Computed values

Cu (space group Fm-3m), adsorbed atomic Si on the (111) surface, unreconstructed, with the A step (close-packed, with a square microfacet), on the vicinal (557) surface with terraces 12.4 Å wide, one Si per 7.6 Å of step, with Si in the terrace's middle, in an fcc hollow, bonded to 3 Cu of the terrace / DFT-PBEsol / height relative to the unrelaxed terrace 1.66 angstrom / shortest Si-Cu interatomic distance 2.27 angstrom
Ta₅N₆ (space group P6₃/mcm, no. 193), interstitial In diffusion / DFT-r2SCAN / Bader charge on In in the most stable configuration 1.79 e / μ(In) in the lowest-energy state 0 μ_B / defect relaxation volume in the ground state 12.8 Å3 / shortest In–N interatomic distance in the most stable configuration 2.14 angstrom
a single Co adatom on Rh(111) under 1.5% of biaxial compression / DFT-PBEsol / nearest-neighbor Rh distance at the saddle point of the minimum-barrier hop 2.28 angstrom / vertical distance above the clean surface's outermost atom at the saddle of the minimum-barrier hop 1.81 angstrom / atoms-in-molecules (AIM) charge at the saddle point of the minimum-barrier hop 0.32 e / abs(m_s) of the adatom from Hirshfeld partitioning, saddle point of the lowest-barrier hop 2.14 μ_B
isolated Cr adatom on the clean (001) surface of tetragonal β-Mo₂N-type W₂N / r2SCAN+rVV10 (remark: this method missed its lab check on metal adatoms; the adatom is metastable, as it's lower once it enters or rearranges the surface; the slab's magnetism may be an artefact; the surface is metastable, as it has a lower form) / adsorption energy referenced to the isolated gas-phase atom (negative if bound) -2.822 eV
Si(100)-(2×1), with one H on each dimer atom, gain peak (mostly the N-C stretch of CH2 bonded to C and N) in the infrared difference spectrum (after less before, reacting groups only, field normal to the surface, 20 cm-1 line width) of the step Si-H* + Hf(NEtMe)4 → Si-NEtMe* + HfH(NEtMe)3, 1.2 nm² cell / r2SCAN+rVV10 (remark: not checked against measurements; the product may have lower forms) / integrated absorption intensity A gained per cell, as for one IR line of equal height 2.0 km/mol
Al(CH2CHCH2)Cl adsorbed on Al-terminated NiAl(100) / rev-vdW-DF2 / minimum Al(ads)-Al(surf) bond distance 2.70 angstrom / nearest-neighbour C_ads–Al_surf distance 2.03 angstrom / d(C–C) in the adsorbate 1.55 angstrom / Al-C bond length of the adsorbed species 2.39 angstrom / Al-Cl bond length of the adsorbed species 2.15 angstrom
Ir interstitial in a-Na₂Si₂O₅, total charge +2, sample mean over the set of cells / DD-PBE0 on r2SCAN geometries (remark: not checked against measurements; a learned potential made the glass; an electronic state is unsure; a lower path may be missing) / energy barrier to migrate 10 Å from the most stable site 3.39 eV
MgO (space group Fm-3m), Na on Mg's site next to a vacancy of Mg, charge -1, spin 1, about C2v symmetry, nucleus: O with 6 Mg at 2.09 to 2.16 Å, 2.78 Å from the atom with the most spin, mean of 2 alike / DFT-HSE06 / integrated p spin density inside the atomic PAW sphere 0.060 electrons
adlayer of ZrCp on Al-terminated D023-ZrAl3(110), lateral cell area: 1.47 nm² / rev-vdW-DF2 / work function at a coverage of 0.7 per nm² 4.12 eV / mean net charge per adsorbate from Bader analysis, coverage 0.7 per nm² 0.65 e / work function at a coverage of 1.4 per nm² 4.09 eV / mean net charge per adsorbate from Bader analysis, coverage 1.4 per nm² 0.64 e / work function at a coverage of 2.0 per nm² 4.04 eV / mean net charge per adsorbate from Bader analysis, coverage 2.0 per nm² 0.61 e
monolayer GaSe on a polar monolayer of CuBiP2Se6, √3×√3 on 1×1 cells, rotated by 30°, the polar layer strained to fit, the polar layer's dipole away from GaSe, which lies on its side without the Cu / HSE06-D3(BJ) on r2SCAN+rVV10 geometries (remark: not checked against measurements) / ΔV (vacuum above minus vacuum below) -0.309 V
amorphous mixed oxide of indium, gallium and zinc in the atomic proportions 3:2:1, In atom (neighbours O at 2.05, 2.11, 2.13, 2.13 and 2.64 Å; nearest metal In at 3.21 Å; 2.4 Å from the defect) at an O vacancy (charge +2; the missing O was bonded to 2 In, 1 Ga and 1 Zn; nearest metals In at 2.4 Å, In at 2.5 Å, Ga at 2.6 Å, Zn at 2.9 Å and Zn at 3.0 Å) / HSE06 ΔSCF on r2SCAN geometries (remark: not checked against measurements; a learned potential made the glass; without the cell's charged background, about 0.2 eV higher per unit of positive charge) / ΔE_B(In 3d) with respect to the pristine-film In average 0.49 eV
MgCl₂(101̄4) facet, ligand transfer Cl* + Hdmae → dmae* + HCl (dmae = 2-dimethylaminoethoxide), which hands dmae to a top Mg atom (originally bonded to 5 Cl), A = 1.56 nm² per surface cell / transition-state theory on rev-vdW-DF2//r2SCAN+rVV10 (remark: r2SCAN+rVV10 missed its lab check on barriers; a lower path may exist) / base-10 logarithm of the forward rate constant in s⁻¹ at 150 °C, with the adsorbed state as the initial state -0.2 / base-10 logarithm of the forward rate constant in s⁻¹ at 250 °C, with the adsorbed state as the initial state 2.3 / base-10 logarithm of the forward rate constant in s⁻¹ at 350 °C, with the adsorbed state as the initial state 3.9